First-principles data

With DFT-r2SCAN, we obtain for tetragonal Cr2MnV3 (#123) a magnetisation of 0.21 T and a spin polarisation at Fermi level of -66 %.

Calculations on rhombohedral Cl8Na6Ti (#166) with r²SCAN+U yield a magnetisation of 0.067 T.

With r²SCAN+U, we obtain for Cs2Co3CrF12 (R-3m) a magnetisation of 0.29 T and a spin polarisation at Fermi level of -100 %.

With r²SCAN+U, we obtain for monoclinic NiO4P (#5) a magnetisation of 0.16 T and a spin polarisation at Fermi level of 100 %.

With DFT-r2SCAN, we obtain for Ca2IrC (P4/mmm) a magnetisation of 0.047 T and a spin polarisation at Fermi level of 5 %.

Calculations on rhombohedral F6Li2MgMn (#146) with r²SCAN+U yield a magnetisation of 0.56 T.

Calculations on cubic CoCuHfSc (#216) with DFT-r2SCAN yield a magnetisation of 0.089 T and a spin polarisation at Fermi level of 10 %.

With r²SCAN+U, we obtain for monoclinic Cl5CsLiU (#15) a magnetisation of 0.13 T.

Calculations on tetragonal As3FeNi12 (#123) with DFT-r2SCAN yield a magnetisation of 0.59 T and a spin polarisation at Fermi level of -35 %.

With DFT-r2SCAN, we obtain for trigonal AgAsBa6 (#163) a magnetisation of 0.001 T.

Calculations on tetragonal Cu2PS4 (#121) with DFT-r2SCAN yield a magnetisation of 0.073 T and a spin polarisation at Fermi level of -64 %.

Calculations on La3NiSn2 (Pnma) with DFT-r2SCAN yield a magnetisation of 0.062 T and a spin polarisation at Fermi level of 53 %.

With r²SCAN+U, we obtain for monoclinic Li2Ni5O10 (#12) a magnetisation of 0.14 T.

With r²SCAN+U, we obtain for YbU(BO3)2 (R-3) a magnetisation of 0.19 T and a spin polarisation at Fermi level of 100 %.

With DFT-r2SCAN, we obtain for Th6Mn23-type Fe23Lu6 (#225) a magnetisation of 1.49 T and a spin polarisation at Fermi level of 9 %.

Calculations on MnF3 (Pbam) with r²SCAN+U yield a magnetisation of 0.83 T.